Calculated properties

crystal	space group	system	theory	remark	ΔBE(Mo 3d) vs. defect-free bulk [eV]
2H-molybdenum disulfide	No. 194	substitutional oxygen impurity at the sulfur site paired with a molybdenum vacancy defect (O_S–Vac_Mo), 2H polytype, at the measured lattice, charge -2, atom: Mo with 1 O at 1.91 Å and 5 S at 2.35 to 2.45 Å, 1.9 Å from the defect	HSE06 ΔSCF on r2SCAN geometries	such values missed their lab check, which had only other elements	-0.39